Computed values

| Compound | Symmetry | Functional | Result |
|---|---|---|---|
| AgSb2As | P4mm | r2SCAN meta-GGA | width of the hyperbolic frequency range 0.00 eV; average interband contribution to Im(ε) in the 800–2500 nm range 79 |
| HfFe4Ir | F-43m | r2SCAN meta-GGA | unscreened Drude ħω_p 3.43 eV; lowest plasmon energy 10.26 eV; plasmonic quality factor −ε_1/ε_2 at 633 nm 0.17; solar absorptance at zero transmittance 39 %; visible light transmission (VLT) through a 10 nm film 18 %; average interband contribution to Im(ε) in the 800–2500 nm range 45 |
| Ti2Fe2Rh2InAl | P-4m2 | r2SCAN meta-GGA | N(E_F) 0.35 per eV per atom |
| PaIrPO | P4/nmm | HSE06 hybrid DFT | calculated E_gap with SO coupling 0.00 eV |
| rock-salt LuS | Fm-3m | r2SCAN meta-GGA | lightness (L*) 91; CIELAB a* -2; CIE b* 27; C* value in CIELAB color space 27 |
| 2H-CrS2 | P6_3/mmc | r2SCAN+rVV10 | V/N 17.0 Å³ per atom |
| La6SnO12 | P-1 | r2SCAN meta-GGA | elastic modulus c11 190 GPa; elastic modulus c12 98.2 GPa; elastic modulus c13 87.3 GPa; elastic modulus c22 194 GPa; elastic modulus c23 92.6 GPa; elastic modulus c33 209 GPa |
| NaAgInBr6 | P312 | r2SCAN+rVV10 | saturation magnetization 0.045 T; spin polarization ratio at the Fermi level -98 % |
| BiCoSnO5 | C2/c | HSE06 hybrid DFT | calculated minimum direct band gap 2.72 eV; calculated E_gap with SO coupling 2.67 eV |
| FeGa2F9 | P-3m1 | r2SCAN+U shifted to the HSE06 gap | refractive index in the long-wavelength limit 1.44; ε_∞ 2.09; real part of the complex refractive index at 589 nm 1.46; optical anisotropy Δn in the long-wavelength limit 0.002; birefringence at a wavelength of 589 nm 0.002; constringence 53 |
| K4SrPu3O12 | Im-3m | r2SCAN meta-GGA | calculated E_gap with SO coupling 0.16 eV |
| FeCoRuGa | F-43m | r2SCAN meta-GGA | net magnetic moment μ 1.20 μB per atom |